HSE06 run on β-SiC, Zn(C) finished: r_min(Zn–Si), charge state q = 0 = 2.15 angstrom, Zn dopant offset from the lattice site at q = 0 = 0.06 angstrom, r_min(Zn–Si), charge state q = -1 = 2.13 angstrom, Zn dopant offset from the lattice site at q = -1 = 0.04 angstrom